According to LDA+U, VF2 (vanadium fluoride) in P42/mnm, no. 136 has a maximum local spin moment of 2.638 Bohr magnetons. According to PBE, ScNbSi2 (scandium niobium silicide) in Pmn21, no. 31 has a cell parameter a of 3.687 angstrom, a lattice parameter b of 6.946 angstrom, a unit cell dimension c of 5.171 angstrom, a density of 4.866 g/cm3, a mean nearest-neighbour distance of 2.541 angstrom and a minimum interatomic distance of 2.427 angstrom. According to PET-MAD-S 1.6+D3(BJ) (machine-learned potential), a (100)-oriented HfGeO4 surface in I-4m2, no. 119 (7.7-Å-thick slab) has a surface energy γ of 1.2 J m⁻². At the PET-OMat-S (machine-learned potential) level, KNa2Cl3 (potassium sodium chloride) in Immm, no. 71 shows an enthalpy of formation of -2.0 eV atom⁻¹.